{"formula": "Hf8Co2MgAg", "sg": "I4/mmm", "xc": "PBEsol", "remark": "doubtful: two programs disagree under PBEsol", "largest spin moment on one atom [μB]": 0.444}
{"formula": "CsScMnCl6", "sg": "P312", "xc": "LDA", "largest spin moment on one atom [μB]": 4.295}
{"formula": "PdRuF6", "sg": "R-3", "case": "biaxial ε_∥ = +1%, (0001) plane", "xc": "r2SCAN", "largest spin moment on one atom [μB]": 1.403, "energy relative to the unstrained cell [meV/atom]": 0.387, "mean in-plane stress, positive in tension [GPa]": 0.433}
{"formula": "Cu2NiSiO4", "sg": "P2/m", "case": "-1.6% uniaxial strain along [001]", "xc": "r2SCAN", "largest spin moment on one atom [μB]": 1.634, "energy relative to the unstrained cell [meV/atom]": 2.309, "uniaxial stress, positive in tension [GPa]": -4.529}
{"formula": "Cu2SnGeO6", "sg": "Pmm2", "xc": "HISS", "remark": "not the ground state", "largest spin moment on one atom [μB]": 0.802}
{"formula": "Na3Eu2BiS6", "sg": "C2/m", "xc": "HSE06", "largest spin moment on one atom [μB]": 6.122, "energy of mixing from NaEuS2 and NaBiS2 in the R-3m structure [meV/atom]": -2.711}
{"formula": "CuC4N2H4Cl2", "sg": "C2/m", "xc": "HSE06+D3(BJ)", "largest spin moment on one atom [μB]": 0.690}
{"formula": "VInSbF6", "sg": "P3", "case": "+2% (0001) biaxial strain, out-of-plane dimension fixed", "xc": "rVV10", "largest spin moment on one atom [μB]": 2.290, "energy relative to the unstrained cell [meV/atom]": 4.354, "mean in-plane stress, positive in tension [GPa]": 2.013}
{"formula": "BaSrCrTaO6", "sg": "F-43m", "case": "at 8 gigapascals", "xc": "HSE06", "remark": "not the ground state", "largest spin moment on one atom [μB]": 2.538}
{"formula": "BaNi2Si2O7", "sg": "I4/mmm", "xc": "HSE06", "remark": "not the ground state", "largest spin moment on one atom [μB]": 1.719}
{"formula": "RuNO2F6", "sg": "Cmmm", "xc": "optPBE-vdW", "largest spin moment on one atom [μB]": 2.077}
{"formula": "CaMnSi2O6", "sg": "R-3", "xc": "r²SCAN+rVV10", "largest spin moment on one atom [μB]": 4.432}